crystal; case; theory; remark; nearest-neighbour Al-Ru distance of the antisite atom [Å]; distance from the Al antisite atom to the nearest other Al atom [Å]; Al-antisite Bader charge [e]; Voronoi-partitioned volume per atom for the Al antisite atom [Å3]
Al substituting for Ru at the Σ3 (112)[1-10] symmetric tilt grain boundary in CsCl-type RuAl; most stable site, one antisite atom per 0.87 nm²; r²SCAN; the host has moments that may be an artifact; 2.51; 2.64; 1.24; 14.4